Computed values

Crystal; Symmetry; Method; ΔHf [eV atom⁻¹]
In4N3As; #25; PET-OMAD-S (machine-learned potential); 0.1